Computed values

According to r²SCAN+U, Ba4CaMn2MoO12 [R3m, #160] has an elastic constant (C11) of 173 GPa, an elastic constant (C12) of 66.3 GPa, an elastic constant (C13) of 58.7 GPa, an elastic constant (C33) of 192 GPa, an elastic constant (C44) of 9.4 GPa and an elastic constant (C14) of -4.7 GPa.
At the r2SCAN level, K2PbHgO4 [P2/m, #10] shows an electrons per atom (filled shells, Hg 5d) of 9.9, a band centre from the valence band top (filled shells, Hg 5d) of -5.32 eV, an electrons per atom (filled shells, O 2p) of 5.0 and a band centre from the valence band top (filled shells, O 2p) of -2.21 eV.
According to r2SCAN, YMg2Pd9 [P4/mmm] has a mean Bader charge (Y) of 1.74 e, a mean Bader charge (Mg) of 1.62 e and a mean Bader charge (Pd) of -0.55 e.
At the r2SCAN level, Ti6FeCo [Amm2] shows a formation energy of -0.07 eV/atom.